First-principles data

When cobalt orthosilicate (Fd3̄m, no. 227) is calculated with r2SCAN, the calculated density is 5.18 g/cc, the signed distance to the hull of all other phases (positive above) is 82 meV per atom and the E_coh is 5.54 eV per atom. Experiment gives it a density of 5.17 g/cm³ (spinel).